First-principles data

Q: What does RS-DDH give for monoclinic C5H4F2OS2 (space group C2/c) ((100) in-plane biaxial strain of +0.5%)?
A: The calculated direct gap Eg,dir is 6.380 eV.

Task: estimate the PBE0 result for orthorhombic O6Pb2TiZr (space group Pmm2) ((001) in-plane biaxial strain of -1.5%).
Answer: calculated direct gap Eg,dir 4.344 eV

Q: What does r2SCAN give for rhombohedral MgSSe4Zn4 (space group R3m) ((10-10) in-plane biaxial strain of -1.5%)?
A: The calculated direct gap Eg,dir is 2.043 eV.

Task: estimate the r2SCAN result for trigonal LaNaO8SSe (space group P3m1).
Answer: calculated direct gap Eg,dir 4.583 eV

Task: estimate the evGW0@r2SCAN result for rhombohedral Be2S7Zn5 (space group R3m).
Answer: calculated direct gap Eg,dir 4.128 eV

Q: What does evGW0@r2SCAN give for La3In3Se2S4 (space group P1) (on the lattice of Y3In3Se2S4)?
A: The calculated direct gap Eg,dir is 1.549 eV.

Task: estimate the evGW0@r2SCAN result for monoclinic Au2S3SeSiZn (space group Cm).
Answer: calculated direct gap Eg,dir 2.264 eV and median energy of optical transitions 5.939 eV

As measured, Xe (solid, Fm-3m) has a band gap of 9.3 eV (55 K).
Q: What does RS-DDH give for hexagonal Xe (space group P63/mmc)?
A: The calculated direct gap Eg,dir is 9.884 eV.

Task: estimate the HSE06 result for rhombohedral BiHRbY (space group R3m) (lattice parameters set to RbInBiH values).
Answer: calculated direct gap Eg,dir 2.118 eV

Q: What does revTPSS give for orthorhombic CH3Cl (space group Cmc21)?
A: The calculated direct gap Eg,dir is 6.111 eV.

Task: estimate the r2SCAN+D3(BJ) result for triclinic C5H9I4Hg2NO2 (space group P1).
Answer: calculated direct gap Eg,dir 2.838 eV

Q: What does PBEsol give for orthorhombic Cd2MgO4Sn (space group Imm2)?
A: The calculated direct gap Eg,dir is 1.130 eV.